First-principles data

Task: estimate the DFT-r2SCAN result for Cu₇Ge (No. 225).
Answer: high-frequency edge of the phonon DOS 247 cm⁻¹, phonon band center 159 cm⁻¹, Debye temperature ΘD based on the mean phonon frequency ⟨ω⟩ 304 K, largest phonon DOS gap 0 cm⁻¹, energy of zero-point lattice vibrations 29.5 meV/atom and mass-specific isochoric heat capacity at 298 K 0.366 J/g·K